Calculated properties

Task: estimate the r2SCAN+rVV10 and r2SCAN result for C$_8$H$_{16}$Ba$_2$O$_{14}$ [P$\bar{1}$, No. 2].
Answer: electron Fröhlich parameter α$_e$ 11.6, valence-band Fröhlich constant 8.68 and mean longitudinal optical phonon energy 45 meV

Q: What does r2SCAN give for La$_5$Cu$_5$O$_{13}$ [P4/m, No. 83]?
A: The cell volume per atom is 12.2 Å³/atom.